low-density amorphous InGaZnO₄ (5.24 g/cm³), Ga atom (bonded to 4 O; 3.89 Å from the defect) at interstitial H (charge -1; as a hydroxyl; nearest metals Ga at 2.4 Å, Zn at 2.5 Å, Zn at 2.5 Å, In at 2.6 Å and In at 3.1 Å) / HSE06 on r²SCAN geometries (remark: such values missed their lab check; a learned potential made the glass; metals trap two of the electrons, and in HSE06 such forms are almost never as stable as charge +1; includes a lasting rearrangement of the glass) / quadrupole coupling C_Q of ⁷¹Ga: -11.5 MHz